Calculated properties

TaMo₄ (I4/mmm), neutral interstitial O atom, 25-atom host supercell
functional: HSE06
near-Fermi-level density of states (DOS, window half-width ≈ 0.4 eV): 0.376 states/eV per atom

Co5Pd3 (Amm2)
functional: SevenNet-0 (machine-learned potential)
bulk modulus: 162 GPa

MoIr₂ (Pnma), Pt substitutional on Ir (site 2 of 2), 1 out of 16
functional: PBEsol
energy of substitution: 0.14 eV

TiMoGe₄ (C2/m), neutral Ge vacancy defect (next to 5 Ge, 3 Mo and 2 Ti), 36-atom supercell, elemental reference states
functional: LDA
remark: doubtful: it includes the strain energy of another functional's geometry
defect formation enthalpy ΔH_f: 2.43 eV

rhombohedral La₂MnNiO₆
functional: PBEsol+SOC
largest on-site spin moment: 2.847 Bohr magnetons
maximum absolute site-resolved orbital moment m_orb: 0.131 Bohr magnetons
measured: La2MnNiO6 (double perovskite): ordered moment = 3 μB (ceramic, for Mn, neutron diffraction)

geikielite (magnesium titanium trioxide) (R-3), (10-11)-oriented surface, 16.7 Å thick layer
functional: HSE06
surface energy per unit area: 1.40 J/m²

TiRu5Si4 (P4/mmm)
functional: LDA
theoretical VBM–CBM gap: 0.00 eV

SrHfPt (P4/nmm)
functional: r2SCAN
near-Fermi-level density of states (DOS, window half-width ≈ 0.4 eV): 0.870 states/eV per atom

C14 Laves phase Na₂Ba (P6₃/mmc), neutral Na vacancy defect (site 1 of 2), 36-atom simulation cell, Ba-rich chemical potentials
functional: SG4
remark: doubtful: it includes the strain energy of another functional's geometry
defect formation enthalpy ΔH_f: 0.62 eV

In₂Ga₄Te₃S₃, nanosheet
functional: r2SCAN+D3(BJ)
remark: doubtful
ionization potential: 5.75 eV

MgAuSb (F-43m), (110)-oriented surface, 6.8 Å thick layer
functional: HSE06
work function φ: 4.28 eV

Ga₆Al₄AsN₃P₆ (C2)
functional: PBEsol
hole conductivity effective mass (directional harmonic mean): 0.268 m_0
mixing enthalpy with respect to I-4m2 Ga₃Al₂N₂P₃ and I-4m2 Ga₃Al₂As₂P₃: 2.374 meV per atom

BaCuSbSe₃ (P2₁/m)
functional: PBEsol
bulk modulus: 44 GPa

Pb₄SnSTe₄ (Cm), Sb substitutional on Te (site 4 of 4), 1 out of 12
functional: r2SCAN+rVV10
unit cell dimension a: 7.770 Å
b: 4.508 Å
cell length c: 18.43 Å
average distance from the dopant site to its 6 nearest neighbors: 3.070 Å
relative change in volume per atom: -0.048 %

Rb2PtTe2 (Immm), (100) surface, 4.0 Å film
functional: HISS+SOC
theoretical lowest direct bandgap: 0.966 eV

Na₂FeGeS₄ (I-4)
functional: HSE06
theoretical widest DOS gap near the Fermi level E_F: 2.938 eV
theoretical E_LUMO − E_HOMO: 2.938 eV
largest on-site spin moment: 3.500 Bohr magnetons